Calculated properties

CaLu2Ru (P4/mmm, no. 123) by GGA-PBEsol → formation enthalpy -0.23 eV atom⁻¹
BGe2P (I-42d, no. 122) by WC → atomic volume 16.8 A^3/atom
Hf2TiSiC4 (P3m1, no. 156) by SevenNet-l3i5 (machine-learned potential) → softest optical mode frequency at q = 0 (negative if unstable) 54.79 cm-1
Ba2ZnCu (P4/mmm, no. 123) by PET-MAD-S 1.6 (machine-learned potential) (remark: without LO-TO splitting) → highest Γ-point phonon frequency 104 cm-1
GaAl3As4 (P3m1) by GFN1-xTB (tight binding) → softest optical mode frequency at q = 0 (negative if unstable) 40.74 cm-1
Ti2TaSn (Fm-3m) by rev-vdW-DF2 (remark: doubtful: it includes the strain energy of another functional's geometry) → formation enthalpy -0.11 eV atom⁻¹
YbMg2Sb2 (P-3m1, no. 164) by HSE → computed smallest valence-to-conduction band gap at the same k-point 1.886 eV
MgHg2Zn3Te6 (P3m1, no. 156), uniaxial strain ε = -1.2% along [0001] by HSE → atomic volume 31.7 A^3/atom
GaAl5SbAs5 (P3m1), -3% biaxial strain in the (0001) plane by r²SCAN → softest optical mode frequency at q = 0 (negative if unstable) 39.65 cm-1
BaCa3S4 (P4/mmm), at 2 GPa by DSH → computed smallest valence-to-conduction band gap at the same k-point 3.908 eV
Sr4SnS5 (R-3m, no. 166) by r²SCAN → hole effective mass (harmonic mean over directions) 3.732 mₑ
Sr2MnSnO6 (I4/m, no. 87), (001) biaxial strain, ε_∥ = +2.4%, ε_⊥ = 0 by r²SCAN (remark: without LO-TO splitting) → highest Γ-point phonon frequency 735 cm-1
La4Se3SCl4 (Pm, no. 6), (001) biaxial strain, ε_∥ = +2.4%, ε_⊥ = 0 by HSE → computed bandgap 2.32 eV
Tl2HSeBr (P21/m), -1.2% biaxial strain in the (001) plane by GGA-PBEsol (remark: without LO-TO splitting) → highest Γ-point phonon frequency 2208 cm-1
alpha-BiFeO3, (0001) biaxial strain, ε = -1% by MACE-MPA-0 (machine-learned potential) → softest optical mode frequency at q = 0 (negative if unstable) 85.25 cm-1
Na2AuCoO4 (Pm) by r²SCANh → computed bandgap 3.20 eV